Calculated properties

trigonal TiSiC2 (P3m1)
functional: PBEsol
lowest zone-center optical phonon frequency (negative if imaginary): 201.0 cm^-1